Computed values

Within DFT (PBEsol), AcLu$_{3}$O$_{6}$ in Cm is found to have a mean distance from Ac to its 7 nearest neighbours of 2.552 Å and a mean distance from Lu to its 7 nearest neighbours of 2.385 Å. Within DFT (PBEsol), Ac$_{3}$LuO$_{6}$ in Cm is found to have a mean distance from Ac to its 7 nearest neighbours of 2.581 Å and a mean distance from Lu to its 7 nearest neighbours of 2.516 Å.